Computed values

crystal & symmetry & method & DOS near E$_F$ (about ±0.2 eV) [states/eV per atom] \\
\hline
Sr3In4Al2 & C2/m & r²SCAN & 0.373 \\